Compound & Symmetry & System & Theory & Remark & Result \\
\hline
near-interface O vacancy in Al₂O₃/GaN(0001) & - & 1.1 Å into the amorphous Al2O3 from interface 2, the N face, (000-1), of GaN against Al2O3 & DFT-r2SCAN & one site in one model; one charge is only metastable; the defect moves or rebonds away from this site; a lower structure may be missing; the same calculation in HSE06 missed its lab check & thermodynamic charge transition level ε(+2/+1) referenced to the GaN valence band maximum 4.12 eV \\
the aqueous cleavage of the Si-N bond of Si(OH)3-NHSiH3 (a cluster model of silicon nitride) by water & - & 4 further explicit waters, in pure water, an alternative to the lowest path found, associative path & PBE0-D3(BJ)/SMD//B3LYP-D4 & this method missed its lab check; ωB97M-V's Si-N barriers are far below those from measured etch rates & free energy of activation ΔG_act (25 °C, max. rise from reactants or any prior minimum) 85.0 kJ mol⁻¹ \\
cobalt (Co) & No. 225 & isolated [111] wire in vacuum, 0.83 nm in diameter,, 31 atoms per repeat & RPBE on rescaled PBEsol geometries & this method missed its lab check on elements' work functions & WF 3.99 eV \\
TaC & Fm-3m & Fe on Ta's site & DFT-r2SCAN & - & q_Bader(Fe) 1.15 e; Fe site moment, m(Fe) 3.27 μB; relaxation volume -1.6 Å^3; d_min(Fe-C) 2.24 Å \\
ScBr₃···GeH₃ pre-reaction complex for gas-phase abstraction leading to ScBr₂ + GeH₃Br & - & doublet & ωB97X-D3(BJ) & - & scandium–bromine distance for the bond that the reaction cleaves 2.43 Å; bond order (Mayer) of the Sc–Br bond broken on going from reactants to products 1.06; Ge–Br separation for the bond created by the reaction 3.66 Å; Mayer bond order (MBO) of the Ge–Br bond created during the reaction 0.00 \\
tungsten disilicide (WSi₂) & No. 139 & substitutional C (C_W) in the off-centre configuration & DFT-PBEsol & not checked against measurements; may not be converged with the cell's size & formation energy relative to the most stable C site in the extreme W-rich limit, where a native defect has zero formation energy 5.94 eV; formation energy relative to the most stable C site in the extreme Si-rich limit, where a native defect has zero formation energy 0.00 eV; E_f − E_f,min for C sites at mid-range chemical potentials 1.99 eV \\
C on O's site in a stack of monoclinic HfO2(001) between Ti3AlC(001) electrodes & - & 9.2 Å from the electrode's outer plane at interface 1, in the monoclinic HfO2, at a site bonded to 3 Hf, 7.5×10¹³ per cm² & DFT-r2SCAN & one site in one model & formal charge state of the defect at the electrode's E_F -2 e; number of electrons the electrode gains from the defect, from Bader analysis -0.21; Bader partial charge of C -1.93 e; minimum bond length at the C atom (C–Hf bond) 2.090 Å \\
protolytic elimination of CH₄ from Pt(CH₃)₂(CO)₂ + HBr to form Pt(CH₃)Br(CO)₂ in the gas phase & - & - & ωB97M-V//ωB97X-D3(BJ) & this method missed its lab check on activation energies & enthalpic barrier at 298 K from infinitely separated reactants along the singlet reaction path 69.0 kJ mol⁻¹ \\
β-gallium oxide & - & Fe–In defect pair (Fe_Ga–In_Ga), charge +1, spin 2, on the Ga site with 6 O at a mean 2.00 Å and the Ga site with 6 O at a mean 2.00 Å, about C1 symmetry, nucleus: Ga with 6 O at 1.91 to 2.13 Å, 3.03 Å from the atom with the most spin & DD-PBE0 on HSE06 geometries & the ground state is unsure; the isotropic part lacks core polarization & isotropic hyperfine parameter a(⁶⁹Ga) 10.9 MHz; b(⁶⁹Ga) (axial hf term, A∥ = a + 2b) 1.01 MHz \\
hydroxylated α-cristobalite SiO₂(101) (single silanols, 4.9 OH/nm²) & - & O atom (in C6H13O3V; bonded to C and V) of the adsorbed product of the step O-VO(OiPr)2* + H → O-VO(OiPr)(OCMe2)* + H2 (earlier: VO(OiPr)3 binds at O-H and loses OiPr as iPrOH), coverage 0.61 per nm² & PBEsol ΔSCF on r2SCAN+rVV10 geometries & its lab check passed, but had no case like this; the product may have lower forms; less sure, as electrons probably drifted into a level that the hole pulls down & O 1s binding energy (referenced to the vacuum level of the adsorbate-free surface, calibrated to one measured line) 538.05 eV; ΔBE(O 1s) vs. the substrate peak 0.11 eV \\
Mg diffusion in fcc Cu along the Σ3 (112) symmetric tilt grain boundary with tilt axis [1-10] & - & - & RPBE & the same calculation in r2SCAN missed its lab check & energy of substitutional Mg relative to the lowest-energy Mg configuration there 0.00 eV; energy difference between the substitutional Mg–vacancy pair on Cu sites and the most stable state of Mg there 0.50 eV; E(Mg interstitial or interstitialcy) − E(most stable Mg state there) 0.95 eV \\
bare Al(111) substrate & - & ordered monolayer of the thiol C6HF5S (R-SH → RS* + ½ H2, R = pentafluorophenyl), 2.9 molecules per nm², 1 per cell & optB88-vdW on rev-vdW-DF2 geometries & not checked against measurements; noisy by about 0.05 eV & work function of the bare surface 4.20 eV \\
amorphous Al₂O₃/amorphous InGa₃Zn₂O₈ heterostructure & - & N on O's site with added H (charge 0; 1.0 Å into the amorphous InGa3Zn2O8 from the interface; nearest its centre are H at 0.5 Å, N at 0.5 Å and Ga at 2.1 Å) in a stack & PBEsol on HSE06 geometries & atoms' shifts narrowly missed their lab check; one small model of the interface & defect-induced initial-state ΔE_B(Zn 2p) for one atom at a distance of 3.3 Å from the defect center 0.06 eV; defect-induced initial-state ΔE_B(O 1s) for one atom at a distance of 3.5 Å from the defect center 0.09 eV; defect-induced initial-state ΔE_B(Al 2p) for one atom at a distance of 3.6 Å from the defect center 0.00 eV; defect-induced initial-state ΔE_B(O 1s) for one atom at a distance of 3.7 Å from the defect center 0.03 eV \\
reaction Al(CH3)2Cl* → Al(CH3)Cl* + CH3* on Al-terminated γ-TiAl(110) precovered with 8.8 Cl per nm² & - & 1.37 nm² cell & r2SCAN+rVV10//rev-vdW-DF2 & the same calculation in rev-vdW-DF2 missed its lab check on clean surfaces' barriers; the layer has a lower arrangement that the search missed; the barrier may be far too high, as the path may not begin at the reactant's lowest pose; the saddle has no imaginary mode on a rigid slab; the surface itself rearranges; counts from the reactant's rearranged layer; the top may be too high, as its layer is in a higher form than the reactant's; the search may have missed a lower arrangement of the layer; may include a further rebuilding of the surface; the layer is metastable; the saddle is mainly another motion than the bond's breaking; the slab's lower magnetic state isn't used; it binds differently on the clean surface & TS energy shift, covered minus clean surface, gas-referenced 2.53 eV \\
Si(100)-(2×1) passivated with one Cl per dimer atom (two per dimer) & - & etch step (*Si)2(*SiCl)SiCl + Cl(g) → (*Si)(*SiCl)SiCl2 + *Si• (Cl• breaking the Si-Si back bond; biaxially strained by +2%), 1.23 nm² cell & transition-state theory on HSE06-D3(BJ)//r2SCAN+rVV10 with a ωB97M-V cluster correction & r2SCAN+rVV10 missed its lab check on barriers; a barrierless path may exist; semilocal DFT tends to lower or remove radicals' barriers; the saddle may be that of another motion & log10(k/s⁻¹) from the adsorbed state at 25 °C 11.1 \\
reaction Ir(EtCp)(chd)* + O* → Ir(chd)* + cyclo[C(CH2CH3)(O)CHCHCHCH]* on Ir(100) & - & chd: 1,3-cyclohexadiene & rev-vdW-DF2 & this method missed its lab check; an adsorbed state has a lower form, perhaps behind a barrier; DFT didn't follow the whole path & E_a relative to separately adsorbed reactants 0.35 eV \\
tantalum disilicide (TaSi₂) & No. 180 & Pd impurity, rich limits set by the pure elements or spontaneous vacancies, ignoring other compounds & RPBE on r2SCAN geometries & the same calculation in r2SCAN missed its lab check & Ta-rich equilibrium activation enthalpy of diffusion via V_Si, with its most stable site as the zero of energy 1.88 eV; equilibrium activation energy for diffusion by the Si vacancy mechanism, relative to its most stable site (Si-rich limit) 2.62 eV \\
zinc-blende indium phosphide & No. 216 & Ge dopant on a P site, net spin 1 μB at charge 0 and 0 μB at charge -1 & HISS & from an extrapolated curve; such values missed their lab check & reorganisation energy λ for q = 0, starting at the q = -1 equilibrium geometry 0.21 eV; S_HR in charge state 0, from the geometry of charge state -1 13 \\
adsorbed N₂ on a molybdenum (110) surface already covered with 1.7 ethylbenzene molecules per square nanometer & - & 1.75 nm² cell, PhEt: ethylbenzene & rev-vdW-DF2 & this method missed its lab check on clean surfaces; the search may have missed a lower arrangement of the layer; the clean surface's cell may differ in width & change in adsorption energy relative to the clean surface (positive = weaker binding) -0.03 eV \\
GaSb (F-43m) with Sc on 3.12% of the Ga sites (5.5×10²⁰ cm⁻³) & - & periodic array of neutral dopants, at the undoped r2SCAN+rVV10 lattice, no spin-orbit coupling & LAK on r2SCAN geometries & not checked against measurements & number of delocalized host-band carriers per dopant atom 0.00 \\
Ge(100)-(2×1), with one H on each dimer atom & - & recoil ejection of H from the surface, kick along the outward normal to the H atom, which has 1 H-Ge bond to the surface and is outermost, 1.28 nm² cell at 0 K, one trajectory after a recoil of 3.311 eV & r2SCAN molecular dynamics & - & ΔE_pot at 2.26 fs 1.00 eV; ΔE_pot at 5.24 fs 2.24 eV; ΔE_pot at 9.65 fs 2.78 eV; ΔE_pot at 15.81 fs 3.01 eV \\
β-Ga₂O₃:La (C2/m, [La] = 6.3×10²⁰ cm⁻³, on 1.67% of Ga sites) & - & periodic array of neutral dopants, site beside 6 O, at the undoped r2SCAN lattice, no spin-orbit coupling & TASK on r2SCAN geometries & not checked against measurements & theoretical average position of the impurity-derived gap band with respect to the valence band top 0.11 eV; theoretical energy of the in-gap impurity band bottom with respect to the valence band edge 0.10 eV; theoretical E_top − E_VBM for the impurity band in the gap 0.14 eV; degree of filling of the impurity band in the forbidden gap 100 %; La character of the in-gap impurity band 6 %; projection of the in-gap impurity band onto the atoms adjacent to La 49 % \\
amorphous In-Zn oxide (In:Zn = 5:1) & - & O atom (bonded to 3 In at 2.05 to 2.10 Å), defect-free, quenched sample 7 & DFT-r2SCAN & such values missed their lab check; a learned potential made the glass & C_Q(¹⁷O) 4.58 MHz; quadrupolar asymmetry parameter η_Q 0.12 \\
the aqueous cleavage of the Si-N bond of Si(NH2)F2-NHSiH3 (a cluster model of silicon nitride) by H3PO4 with H3O⁺ & - & 3 further explicit waters, etchant at 1 mol/L, its parts already together, associative path & r2SCAN-D4/SMD//B3LYP-D4 & this method missed its lab check & ΔG_RC relative to isolated reactants (T = 25 °C) 15.1 kJ mol⁻¹; G(first intermediate, adduct) − G(separated reactants) at 25 °C -34.8 kJ mol⁻¹; Gibbs energy ΔG of transition state 2 (transfer of hydrogen) relative to the infinitely separated reactants at 25 °C -14.2 kJ mol⁻¹; Gibbs energy ΔG of the 2nd intermediate (addition complex) relative to the infinitely separated reactants at 25 °C -42.4 kJ mol⁻¹; G(TS3, Si-O forming) − G(separated reactants) at 25 °C -20.6 kJ mol⁻¹; relative free energy ΔG of the adduct INT3 at 25 °C with the separated reactants as reference -76.2 kJ mol⁻¹ \\